DFT results

| compound | symmetry | case | theory | result |
|---|---|---|---|---|
| ScNb2Si2 | P4/mbm | neutral missing Nb atom, supercell size: 30 atoms | PBEsol | density of states within about 0.4 eV of the Fermi level 0.597 states/eV per atom |
| TiPdNi4 | F-43m | neutral interstitial C, supercell size: 24 atoms | TM | density of states within about 0.4 eV of the Fermi level 0.969 states/eV per atom |
| ordered HfS1.5Se0.5 | Pm | neutral interstitial S, supercell size: 24 atoms | rVV10 | calculated widest gap near the Fermi level 0.817 eV; calculated gap between filled and empty levels 0.817 eV |
| NiCuAl3 | R3m | (11-20) facet, 6.9 Å thin film | r2SCAN | mean distance to the nearest neighbour 2.438 Å; distance between the film's outermost nuclei 5.605 Å; shortest distance between two atoms 2.334 Å |